First-principles data

ordered Mg0.2Cd0.8Se(010) surface in Cm, film 6.4 angstroms in thickness by hybrid DFT (HSE06) → computed smallest direct gap 2.552 eV
Bi4Si3O12 in I-43d, B substituting for Si, 1 in 6 by DFT-PBEsol → substitution energy 3.67 eV
Pb5SSe3Te in I4mm by PET-OMat-S (machine-learned potential) → volume 30.9 Å³ per atom
LaY2Ag6Al6 in Fmmm by hybrid DFT (HSE06) → density of states within about 0.4 eV of the Fermi level 0.419 states/eV per atom, energy of mixing from YAg2Al2 and LaAg2Al2 in the I4/mmm structure 0.186 meV/atom
Ba3ScFe2O9 in P-3m1, neutral vacancy on the Fe sublattice (VFe), 30 atoms per supercell by DFT-PBEsol → density of states within about 0.4 eV of the Fermi level 0.475 states/eV per atom, spin polarisation near the Fermi level -36.03 %, net spin moment of the cell 11.99 μB, largest spin moment on one atom 2.119 μB
CaBi2ZrO6 in R3, Bi-site Cd (CdBi) (site 2 of 2), 1-in-8 replacement by PET-OMat-S (machine-learned potential) → substitution energy 0.93 eV
vanadium monosulfide (VS) in P-6m2, neutral H interstitial (H_{i}), 36 atoms per supercell by PBEsol+DMFT → largest lasting moment of a d shell in the paramagnet 0.297 μB, largest instantaneous moment of a d shell 1.900 μB
ZrTi3V2Si6 in Pm, neutral Zr-on-Ti antisite (next to 8 Si, 2 Ti and 2 Zr), 24-atom cell, from the pure elements by hybrid DFT (HSE06) (remark: doubtful: it includes the strain energy of another functional's geometry) → formation energy 0.12 eV
magnesium selenate (MgSeO4) in I-4 by DFT (r2SCAN) → volume 18.5 Å³ per atom
chalcopyrite cadmium germanium arsenide, Cd-site Mo (MoCd), 1-in-8 replacement by DFT-PBEsol → substitution energy 1.97 eV
Ru4Ir3RhCo6 in Pm by DFT-PBEsol → magnetic moment 0.73 μB per atom
MgHg2Te3(010) surface in Imm2, film 13.8 angstroms in thickness by hybrid DFT (HSE06) → computed smallest direct gap 1.548 eV